Computed values

compound  case  method  remark  BE(O 1s) relative to E_vac of the surface prior to adsorption (single-line experimental calibration) [eV]  O 1s binding energy shift relative to the substrate peak [eV]
a-SiO2 (4.1 OH/nm²)  O atom (in C6H15O3Si; bonded to C and Si; one of 2 alike) of the adsorbed product of the step O-H* + Si(OEt)4 → O-Si(OEt)3* + EtOH, at a coverage of 0.69/nm²  HSE06 ΔSCF on r2SCAN+rVV10 geometries  its lab check passed, but had no case like this; one small patch, and a learned potential made the glass; the surface is metastable, as it has a lower form; the product may have lower forms  537.74  -0.43